Simulation summary

Q: What does r2SCAN+SOC give for the (100) surface of orthorhombic Ga3Al2P3Sb2 (Imm2) (6.1 Å slab) (remark: doubtful: it includes the strain energy of another functional's geometry)?
A: The surface energy is 0.78 J/m2.